Calculated properties

r2SCAN + SOC gives V2Mn3Si in Cmmm an upper limit of the energy product of 101 kJ/m³ and a spin magnetization of 0.71 T.
r2SCAN + SOC predicts that ScMnAl in Amm2 has an upper limit of the energy product of 20 kJ/m³ and a spin magnetization of 0.32 T.